Computed values

| Crystal | Case | Functional | Remark | Distortion energy of the sheet [eV] |
|---|---|---|---|---|
| single Cs atom on freestanding monolayer 1H-MoSe2 with one Mo and three adjacent Se atoms removed from the upper face | activated state for permeation through the membrane | r²SCAN+rVV10 | - | 2.68 |
| Y adatom on free-standing single-layer hexagonal BN with an SW defect | activated state for permeation through the membrane | r²SCAN+rVV10 | the atom heals the defect | 0.35 |
| single Sc atom on Se-deficient freestanding monolayer GaSe, one Se atom removed from the top surface | activated state for permeation through the membrane | r²SCAN+rVV10 | - | 4.91 |
| single Sc atom on S-deficient freestanding monolayer 1T-PtS2, with a closest pair of S atoms removed from the top and bottom surfaces | activated state for permeation through the membrane | r²SCAN+rVV10 | - | 4.21 |